DFT results

When VCl3 (R-3, rhombohedral) is calculated with r2SCAN+rVV10, the net magnetization is 0.25 T and the energy advantage of parallel spin alignment over the best alternative arrangement is 3 meV per magnetic atom.
We ran r²SCAN on LaFe2Si2 (I4/mmm) and found that its net magnetization is 0.00 T and its magnitude of the spin polarisation of the Fermi-level density of states is 0.0 %.